Calculated properties

When TlBiO2 (P2/c) is calculated with rev-vdW-DF2, the magnetization M is 0.0 Bohr magnetons per atom.

We ran r2SCAN+D4 on NbGaSi (I41/amd) and found that its magnetization M is 0.0 Bohr magnetons per atom.

When CsCu2Au3 (P6/mmm) is calculated with DFT-r2SCAN, the magnetization M is 0.0 Bohr magnetons per atom.

We ran DFT-r2SCAN on Sc3TiB8 (Cmmm) and found that its magnetization M is 0.0 Bohr magnetons per atom.

We ran r2SCAN+U on ordered W0.5Mo1.5O3 (P1) (remark: the magnetic order is undecided) and found that its magnetization M is 0.0 Bohr magnetons per atom.

We ran DFT-r2SCAN on Lu3Ga5O12 (Ia-3d) and found that its magnetization M is 0.0 Bohr magnetons per atom.

We ran DFT-r2SCAN on Pt6AsS11 (P2/m) and found that its magnetization M is 0.0 Bohr magnetons per atom.

When Cu4AlSi (C2/m) is calculated with DFT-r2SCAN, the magnetization M is 0.0 Bohr magnetons per atom.

We ran r2SCAN+rVV10 on rock-salt YTe and found that its magnetization M is 0.0 Bohr magnetons per atom.

When ZnAl2HfN4 (Pmn21) is calculated with DFT-r2SCAN, the magnetization M is 0.0 Bohr magnetons per atom.

When CaGe2S2 (P-3m1) is calculated with r2SCAN+rVV10, the magnetization M is 0.0 Bohr magnetons per atom.

When Ir2Te5 (P1) is calculated with r2SCAN+rVV10, the magnetization M is 0.0 Bohr magnetons per atom.

When lithiated spinel LiTiO2 is calculated with DFT-r2SCAN, the magnetization M is 0.0 Bohr magnetons per atom.

We ran DFT-r2SCAN on BeP2 (P41212) and found that its magnetization M is 0.0 Bohr magnetons per atom.

When Ra2AuP (Fm-3m) is calculated with r2SCAN+rVV10, the magnetization M is 0.0 Bohr magnetons per atom.

When La4Bi2O3 (P42/nnm) is calculated with r2SCAN+rVV10 (remark: the magnetic order is undecided), the magnetization M is 0.1 Bohr magnetons per atom.

We ran DFT-r2SCAN on Ca4LaBiTa2O12 (P1) and found that its magnetization M is 0.0 Bohr magnetons per atom.

We ran r2SCAN+U on KLiV2Si4O12 (C2/m) and found that its magnetization M is 0.0 Bohr magnetons per atom.

We ran DFT-r2SCAN on TaNb4C4N (C2/m) and found that its magnetization M is 0.0 Bohr magnetons per atom.

We ran r2SCAN+rVV10 on ThTe2S (Cmcm) and found that its magnetization M is 0.0 Bohr magnetons per atom.

We ran DFT-r2SCAN on Sc6ZrN7 (R-3m) and found that its magnetization M is 0.0 Bohr magnetons per atom.

We ran r2SCAN+rVV10 on SnNb2Te4 (P21/c) and found that its magnetization M is 0.0 Bohr magnetons per atom.

When Y3Cu2Al7 (R-3m) is calculated with DFT-r2SCAN, the magnetization M is 0.0 Bohr magnetons per atom.

When K2Zn(CN)4 (Fd-3m) is calculated with DFT-r2SCAN, the magnetization M is 0.0 Bohr magnetons per atom.